Computed values

crystal	case	method	remark	lowest-formation-energy charge state with the Fermi level at the valence band edge of amorphous In3GaZn2O8 [e]	most stable charge state when EF lies at the CBM of a-In3GaZn2O8 [e]
Al on In's site with added H near the interface of amorphous HfO2 on amorphous In3GaZn2O8	3.3 Å into the amorphous In3GaZn2O8 from interface 1	HSE06 hybrid DFT	one site in one model; shallow levels aren't counted; includes a wider rearrangement of the stack; its depth differs with its charge	3	1